First-principles data

When V2B3 (Cmcm, #63) (+2% isotropic strain within the (001) plane) is calculated with DFT (LDA), the density of states within about 0.2 eV of the Fermi energy is 0.418 states/eV per atom.

We ran HSE12s on VZr2S6 (P-31m, #162) (remark: doubtful: the run may have ended in a false, metastable or unconverged electronic or spin state) and found that its calculated band gap is 0.00 eV.

We ran DFT (r2SCAN) on Hf2V3Mn (R-3m, #166) and found that its mean atomic volume is 15.5 A^3/atom.

We ran hybrid DFT (HSE06) on HfMo4 (R-3m, #166) (remark: without LO-TO splitting) and found that its maximum zone-center phonon frequency (no LO-TO splitting) is 244 cm⁻¹.

We ran DFT (r2SCAN) on YNi4Sn (Cmmm, #65) and found that its ΔHf is -0.36 eV/atom.

When Zr2N (P42/mnm) is calculated with LAK, the ΔHf is -1.32 eV/atom.

When Mo3PdSe8 (R-3, #148) is calculated with PBEsol+SOC, the density of states within about 0.4 eV of the Fermi energy is 0.590 states/eV per atom, the maximum local spin moment is 1.243 μB and the maximum absolute local orbital moment is 0.021 μB.

When Bi2CrInO6 (R3, #146) is calculated with BLYP, the maximum local spin moment is 2.752 μB.